[DFT-PBEsol] ordered CdS0.5Se0.5 (space group No. 5): energy relative to the I212121 order = 0.646 meV/atom
[DFT-r2SCAN] GeSSe (space group No. 5), C2 order (remark: doubtful: it includes the strain energy of another functional's geometry): energy relative to the I212121 order = 1.236 meV/atom
[DFT-PBEsol] SnSSe (space group Pc): energy relative to the I212121 order = 0.822 meV/atom